Q: What does r²SCAN give for tellurium at the bromine position in zinc-blende BrLi (substituted fraction x = 1/27)?
A: The net spin magnetization integrated over the cell is 1 Bohr magnetons and the largest single-site spin moment (m_max) is 0.494 Bohr magnetons.

Q: What does GGA-PBEsol give for In₃O₆Sn₂Ti (C2/m)?
A: The mean atomic volume is 15.1 Å^3/atom.

Q: What does GGA-PBEsol give for the (10-10) surface of 2H-CuAlO2 (P63/mmc) (4.9 Å film)?
A: The ionization potential (IP) is 4.89 eV.

Task: estimate the HSE result for ordered Mg₀.₅Zn₀.₅O (I-42d) (+0.75% biaxial strain in the (001) plane).
Answer: calculated maximum gap around the Fermi energy 3.687 eV and calculated occupied-unoccupied gap 3.687 eV
In experiments on Mg0.5Zn0.5O (alloy), the band gap is 4.5 eV (film, metastable solid solution).